Simulation summary

Task: estimate the DD-r2SCANH result for K$_{2}$Na$_{2}$SnO$_{4}$ (C2/m).
Answer: calculated minimum direct energy gap 4.218 eV

Q: What does DFT (PBEsol) give for La2ZnAgGe2 (P-6m2)?
A: The C33 is 69.32 GPa, the C44 is 42.97 GPa, the Drude plasma energy ħω_p averaged over directions is 2.810 eV, the basal-plane Drude plasma energy ħω_p is 2.906 eV, the unscreened plasma frequency along c is 2.607 eV and the (ρλ)_avg over directions is 18.67 10⁻¹⁶ Ω m².

Task: estimate the DFT (PBEsol) result for potassium cyanide (KCN) (Cc).
Answer: volume per atom 22.6 Å³/atom

Experimentally, Ta2Si (I4/mcm) has a band gap of 0 eV (metallic, no gap).
Task: estimate the r2SCAN+SOC result for ditantalum silicide (Ta$_{2}$Si) (P$\bar{3}$m1).
Answer: calculated electronic band gap 0.00 eV